Simulation summary

Formula, Symmetry, Functional, Result
Ca2P2O7·2H2O, P-1, r2SCAN meta-GGA, stiffness matrix element C11 131 GPa; stiffness matrix element C12 28.6 GPa; stiffness matrix element C13 29.6 GPa; stiffness matrix element C22 84.9 GPa; stiffness matrix element C23 29.6 GPa; stiffness matrix element C33 75.3 GPa
Sc3Na3GeO8, "R-3m, #166", r2SCAN shifted to the HSE06 gap, optical absorption edge at 1 μm⁻¹ (direct transitions only) 4.76 eV; theoretical blueshift of the absorption onset from the bandgap 0.09 eV; optical absorption edge at 10 μm⁻¹ (direct transitions only) 6.22 eV; α at 589 nm (direct transitions only) 0.00 per μm; photovoltaic efficiency limit of a 0.5 μm film from direct optical transitions 0.0 %
Nb2MnSr3O9, "P-3m1, #164", r2SCAN+U, electron DOS effective mass 1.1 mₑ; effective density of states for electrons at T = 300 K 2.8e+19 per cm³; energy offset of the next same-spin conduction band 0.11 eV; effective mass of holes 2.9 mₑ; hole DOS effective mass 6.1 mₑ; Nv at 300 K 3.8e+20 per cm³
B2 CsBr, -, r2SCAN+rVV10, dNN(Cs–Br) 3.69 Å
monoclinic MoY2O6, -, r2SCAN meta-GGA, pressure coefficient of the band gap dE_g/dP -22.5 meV/GPa; theoretical volumetric deformation potential of the energy gap 2.81 eV; theoretical rate of change of the minimum vertical gap with the natural logarithm of volume 2.81 eV; bulk modulus B 124 GPa
Ba2LiSi3, "Fddd, #70", r2SCAN meta-GGA, zz component of the Li electric-field-gradient tensor in its principal axis system 0.31 ×10²¹ V/m²; (Vxx − Vyy)/Vzz at the Li site 0.06; magnitude of the Li quadrupole coupling constant 0.298 MHz; highest Li NQR frequency 0.149 MHz
SnCsI3, "P4/mbm, #127", r2SCAN+rVV10, stiffness matrix element C11 25.8 GPa; stiffness matrix element C12 15.6 GPa; stiffness matrix element C13 11.8 GPa; stiffness matrix element C33 43.2 GPa; stiffness matrix element C44 5.9 GPa; stiffness matrix element C66 16.2 GPa
Y2LiRbSe4, "Cmcm, #63", r2SCAN+rVV10, energy separation between the two highest valence bands 0.00 eV
SnHg2Cs2Br4, "I4/mmm, #139", r2SCAN+rVV10, interband part of Im ε(ω) at a photon energy of 0.5 eV 62; interband part of Im ε(ω) at a photon energy of 0.75 eV 7.3; interband part of Im ε(ω) at a photon energy of 1 eV 1.9; interband part of Im ε(ω) at a photon energy of 1.25 eV 0.71; interband part of Im ε(ω) at a photon energy of 1.5 eV 0.31; interband part of Im ε(ω) at a photon energy of 2 eV 0.24
BaCa2LaRu, P4/mmm, r2SCAN meta-GGA, density of states at the Fermi level 0.68 per eV per atom
GaAg6, "R-3, #148", r2SCAN meta-GGA, interband part of Im ε(ω) at a photon energy of 3 eV 5.0; interband part of Im ε(ω) at a photon energy of 5 eV 4.1
AmIF, P4/nmm, r2SCAN+rVV10 shifted to the HSE06 gap, theoretical blueshift of the absorption onset from the bandgap 0.16 eV; optical absorption edge at 10 μm⁻¹ (direct transitions only) 3.12 eV; α at 589 nm (direct transitions only) 0.00 per μm; photovoltaic efficiency limit of a 0.5 μm film from direct optical transitions 6.3 %